{"compound": "Ba1 O6 Sr1 W1 Zn1", "space_group": "F-43m", "method": "DFT-r2SCAN", "atomic volume [Å^3/atom]": 13.0}
{"compound": "Zn4BeS5", "space_group": "I-4m2", "method": "DFT-r2SCAN", "ρ [g cm⁻³]": 3.87, "E_compound − E_competing phases [meV atom⁻¹]": 21, "cohesive energy per atom [eV atom⁻¹]": 3.44}
{"compound": "O7 Sc2 Ti2", "space_group": "C2/m", "method": "r2SCAN+U", "bulk elastic modulus [GPa]": 146}
{"compound": "Cu1 Ge4 Hf2", "space_group": "Cmcm", "method": "DFT-r2SCAN", "E_form [eV atom⁻¹]": -0.46}